{"compound": "O vacancy near the amorphous-Al2O3/bixbyite-In2O3(001) interface", "system": "7.2 Å into the bixbyite In2O3 from interface 2, at a site bonded to 4 In", "method": "HISS", "remark": "one site in one model; shallow levels aren't counted", "most stable charge state for EF at the bixbyite In2O3 VBM [e]": 2, "equilibrium charge state (EF at the CBM of bixbyite-type In2O3) [e]": 0.00}